First-principles data

Formula  Case  Method  Remark  Adsorption energy (negative if bound) [eV]
W(CO)6 on 2×1-reconstructed Si0.5Ge0.5(100) with both atoms of each dimer capped by one Cl  coverage 0.82 per nm², intact  r²SCAN+rVV10  not checked against measurements; one random arrangement of the alloy  -0.47
SiMe2Cl2 adsorbed on hydroxylated monoclinic HfO2(-111), with 2.3 terminal OH and 2.3 bridging OH per nm²  coverage 0.76 per nm², intact  HSE06-D3//r²SCAN+rVV10  not checked against measurements; partly dissociated, with a bond stretched by over 18%; at best metastable, as a reacted form is lower in r2SCAN+rVV10  -1.35